{"compound": "I adsorbed on clean Si(111)-2×2 (adatom and rest-atom structure), 1.3 atoms/nm²", "system": "reaction 1/2 I2(g) → I(surface), 1.53 nm^2 surface supercell", "method": "HSE06//r²SCAN+rVV10", "remark": "r2SCAN+rVV10 missed its lab check on metals; a rebuilt layer, which a real surface needn't reach", "cumulative average reaction energy up to this coverage, starting from zero [eV]": -1.96}
{"compound": "initially bare 4H-SiC(11-20) after adsorption of 22.4 F per nm²", "system": "reaction HF(g) → F(surface) + 1/2 H2(g), 1.07 nm^2 surface supercell", "method": "r²SCAN+rVV10", "remark": "this method missed its lab check on metals; a rebuilt layer, which a real surface needn't reach", "cumulative average reaction energy up to this coverage, starting from zero [eV]": -1.41}
{"compound": "rearranged form of fluorinated α-Al2O3(1-102), with terminal F and bridging F, after replacing 1.6 O per nm² by 2 F each", "system": "reaction O(surface) + 2 HF(g) → 2 F(surface) + H2O(g), 1.22 nm^2 surface supercell", "method": "RPBE//r²SCAN+rVV10", "remark": "not checked against measurements; a rebuilt layer, which a real surface needn't reach", "cumulative average reaction energy up to this coverage, starting from zero [eV]": -1.34, "mean differential reaction energy over the coverage step from 0.8 per nm² to this coverage [eV]": -2.02}
{"compound": "ruthenium (10-10) surface, bare before adsorption, with 8.7 × 10¹⁴ Br atoms/cm² adsorbed", "system": "reaction HBr(g) → Br(surface) + 1/2 H2(g), 0.92 nm^2 surface supercell", "method": "r²SCAN+rVV10", "remark": "this method missed its lab check; r2SCAN+rVV10's magnetism here may be an artefact", "cumulative average reaction energy up to this coverage, starting from zero [eV]": -1.87}
{"compound": "initially bare Ge(100), with buckled dimers (p(2×2)), after adsorbing 6.3 I per nm²", "system": "reaction HI(g) → I(surface) + 1/2 H2(g), 1.28 nm² cell", "method": "HSE06//r²SCAN+rVV10", "remark": "r2SCAN+rVV10 missed its lab check on metals", "cumulative average reaction energy up to this coverage, starting from zero [eV]": -1.26}
{"compound": "molybdenum (211) surface, bare before adsorption, with 4.1 × 10¹⁴ N atoms/cm² adsorbed", "system": "reaction N(g) → N(surface), 0.97 nm^2 surface supercell", "method": "RPBE//r²SCAN+rVV10", "remark": "r2SCAN+rVV10 missed its lab check; a rebuilt layer, which a real surface needn't reach; r2SCAN+rVV10's magnetism here may be an artefact", "cumulative average reaction energy up to this coverage, starting from zero [eV]": -6.24}
{"compound": "niobium (110) surface, bare before adsorption, with 4.3 × 10¹⁴ F atoms/cm² adsorbed", "system": "reaction F(g) → F(surface), 0.92 nm^2 surface supercell", "method": "RPBE//r²SCAN+rVV10", "remark": "r2SCAN+rVV10 missed its lab check", "cumulative average reaction energy up to this coverage, starting from zero [eV]": -5.36}
{"compound": "F/H-terminated GaN(10-10) (F on every top Ga, H on every top N) in which 3.0 N nm⁻² have each been exchanged for 3 F", "system": "reaction N(surface) + 3/2 F2(g) → 3 F(surface) + 1/2 N2(g), 0.99 nm^2 surface supercell", "method": "HSE06//r²SCAN+rVV10", "remark": "not checked against measurements; a rebuilt layer, which a real surface needn't reach", "cumulative average reaction energy up to this coverage, starting from zero [eV]": -8.71}
{"compound": "GeO2(110) (rutile, initially clean) following 1:2 O-to-Br exchange of 5.6 O/nm²", "system": "reaction O(surface) + 2 HBr(g) → 2 Br(surface) + H2O(g), 1.07 nm^2 surface supercell", "method": "rev-vdW-DF2//r²SCAN+rVV10", "remark": "not checked against measurements; a rebuilt layer, which a real surface needn't reach; sensitive to the slab's thickness", "cumulative average reaction energy up to this coverage, starting from zero [eV]": -0.86, "mean differential reaction energy over the coverage step from 3.7 per nm² to this coverage [eV]": -1.30}
{"compound": "restructured form of adsorbate-free C54-TiSi2(001) after adsorbing 15.3 N per nm²", "system": "reaction N(g) → N(surface), 1.57 nm^2 surface supercell", "method": "rev-vdW-DF2//r²SCAN+rVV10", "remark": "not checked against measurements; a rebuilt layer, which a real surface needn't reach", "cumulative average reaction energy up to this coverage, starting from zero [eV]": -6.68}
{"compound": "diamond(111), with one H on each top C atom, after adsorbing 2.3 O per nm²", "system": "reaction 1/2 O2(g) → O(surface), 0.88 nm^2 surface supercell", "method": "rev-vdW-DF2//r²SCAN+rVV10", "remark": "r2SCAN+rVV10 missed its lab check on metals", "cumulative average reaction energy up to this coverage, starting from zero [eV]": -1.69, "mean differential reaction energy over the coverage step from 1.1 per nm² to this coverage [eV]": -1.75}
{"compound": "tungsten (100) surface, bare before adsorption, with 2.5 × 10¹⁴ F atoms/cm² adsorbed", "system": "reaction 1/2 F2(g) → F(surface), 0.80 nm^2 surface supercell", "method": "r²SCAN+rVV10", "remark": "this method missed its lab check; r2SCAN+rVV10's magnetism here may be an artefact", "cumulative average reaction energy up to this coverage, starting from zero [eV]": -4.78, "mean differential reaction energy over the coverage step from 1.2 per nm² to this coverage [eV]": -4.86}
{"compound": "tantalum (110) surface, bare before adsorption, with 1.1 × 10¹⁴ Cl atoms/cm² adsorbed", "system": "reaction 1/2 Cl2(g) → Cl(surface), 0.92 nm^2 surface supercell", "method": "RPBE//r²SCAN+rVV10", "remark": "r2SCAN+rVV10 missed its lab check", "cumulative average reaction energy up to this coverage, starting from zero [eV]": -2.90}
{"compound": "initially bare MgO(100), after replacing 11.4 O per nm² by S", "system": "reaction O(surface) + 1/2 S2(g) → S(surface) + 1/2 O2(g), 1.41 nm² cell", "method": "RPBE//r²SCAN+rVV10", "remark": "not checked against measurements; a rebuilt layer, which a real surface needn't reach; the slab may be too thin", "cumulative average reaction energy up to this coverage, starting from zero [eV]": 2.19}
{"compound": "gold (111) surface, bare before adsorption, with 4.6 × 10¹⁴ O atoms/cm² adsorbed", "system": "reaction 1/2 O2(g) → O(surface), 0.87 nm^2 surface supercell", "method": "RPBE//r²SCAN+rVV10", "remark": "r2SCAN+rVV10 missed its lab check; a rebuilt layer, which a real surface needn't reach", "cumulative average reaction energy up to this coverage, starting from zero [eV]": 0.37, "mean differential reaction energy over the coverage step from 3.4 per nm² to this coverage [eV]": 0.72}
{"compound": "initially bare Pd(100), after adsorbing 6.6 Cl per nm²", "system": "reaction 1/2 Cl2(g) → Cl(surface), 1.21 nm² cell", "method": "RPBE//r²SCAN+rVV10", "remark": "r2SCAN+rVV10 missed its lab check; its electronic state is in doubt; r2SCAN+rVV10's magnetism here may be an artefact", "cumulative average reaction energy up to this coverage, starting from zero [eV]": -1.19, "mean differential reaction energy over the coverage step from 3.3 per nm² to this coverage [eV]": -0.88}
{"compound": "iridium (100) surface, bare before adsorption, with 0.9 × 10¹⁴ N atoms/cm² adsorbed", "system": "reaction NH3(g) → N(surface) + 3/2 H2(g), 1.18 nm^2 surface supercell", "method": "RPBE//r²SCAN+rVV10", "remark": "r2SCAN+rVV10 missed its lab check", "cumulative average reaction energy up to this coverage, starting from zero [eV]": 1.00}
{"compound": "initially bare α-quartz SiO2(0001), closed by siloxane bridges, after replacing 0.7 O per nm² by S", "system": "reaction O(surface) + 1/2 S2(g) → S(surface) + 1/2 O2(g), 1.44 nm^2 surface supercell", "method": "rev-vdW-DF2//r²SCAN+rVV10", "remark": "not checked against measurements", "cumulative average reaction energy up to this coverage, starting from zero [eV]": 3.22}
{"compound": "rearranged configuration of clean monoclinic ZrO2(001) after F-for-O substitution (0.9 O nm⁻², 2 F per O)", "system": "reaction O(surface) + F2(g) → 2 F(surface) + 1/2 O2(g), 1.07 nm^2 surface supercell", "method": "HSE06//r²SCAN+rVV10", "remark": "not checked against measurements; a rebuilt layer, which a real surface needn't reach", "cumulative average reaction energy up to this coverage, starting from zero [eV]": -5.90}
{"compound": "clean hexagonal La2O3(0001) after uptake of 1.7 HCl/nm²", "system": "reaction HCl(g) → HCl(surface, split or whole), 1.20 nm^2 surface supercell", "method": "RPBE//r²SCAN+rVV10", "remark": "not checked against measurements", "cumulative average reaction energy up to this coverage, starting from zero [eV]": -1.31, "mean differential reaction energy over the coverage step from 0.8 per nm² to this coverage [eV]": -1.36}
{"compound": "initially bare Si0.5Ge0.5(100), with buckled dimers (p(2×2)), after adsorbing 4.9 Cl per nm²", "system": "reaction 1/2 Cl2(g) → Cl(surface), 1.23 nm² cell", "method": "rev-vdW-DF2//r²SCAN+rVV10", "remark": "r2SCAN+rVV10 missed its lab check on metals; one random arrangement of the alloy", "cumulative average reaction energy up to this coverage, starting from zero [eV]": -2.28, "mean differential reaction energy over the coverage step from 3.3 per nm² to this coverage [eV]": -2.09}
{"compound": "initially bare Si-Co-Si-trilayer-terminated CoSi2(111) after adsorption of 12.8 S per nm²", "system": "reaction H2S(g) → S(surface) + H2(g), 1.10 nm^2 surface supercell", "method": "rev-vdW-DF2//r²SCAN+rVV10", "remark": "not checked against measurements; a rebuilt layer, which a real surface needn't reach", "cumulative average reaction energy up to this coverage, starting from zero [eV]": -0.90}
{"compound": "initially bare Ag(111), after adsorbing 27.8 O per nm²", "system": "reaction 1/2 O2(g) → O(surface), 0.86 nm² cell", "method": "r²SCAN+rVV10", "remark": "this method missed its lab check; a rebuilt layer, which a real surface needn't reach; the slab may be too thin", "cumulative average reaction energy up to this coverage, starting from zero [eV]": -0.41, "mean differential reaction energy over the coverage step from 20.9 per nm² to this coverage [eV]": -0.17}
{"compound": "initially uncovered monoclinic-phase HfO2 (-111) facet following adsorption of 6.9 HCl per square nanometre", "system": "reaction HCl(g) → HCl(surface, split or whole), 1.31 nm^2 surface supercell", "method": "HSE06//r²SCAN+rVV10", "remark": "not checked against measurements; a rebuilt layer, which a real surface needn't reach", "mean differential reaction energy over the coverage step from 5.3 per nm² to this coverage [eV]": -0.42}
{"compound": "fluorinated anatase TiO2(001) carrying 4.7 atop F per square nanometre, after uptake of 4.7 HF per square nanometre", "system": "reaction HF(g) → HF(surface, split or whole), 1.28 nm^2 surface supercell", "method": "rev-vdW-DF2//r²SCAN+rVV10", "remark": "not checked against measurements; a rebuilt layer, which a real surface needn't reach", "cumulative average reaction energy up to this coverage, starting from zero [eV]": -1.09, "mean differential reaction energy over the coverage step from 3.1 per nm² to this coverage [eV]": -1.06}
{"compound": "Br-substituted AlN(0001) (9.0 NH2 replaced per nm², top Al initially 75% NH2-capped and 25% NH3-capped)", "system": "reaction NH2(surface) + HBr(g) → Br(surface) + NH3(g), 1.00 nm^2 surface supercell", "method": "r²SCAN+rVV10", "remark": "not checked against measurements; a rebuilt layer, which a real surface needn't reach; the polar slab has an unscreened field", "mean differential reaction energy over the coverage step from 6.0 per nm² to this coverage [eV]": 0.10}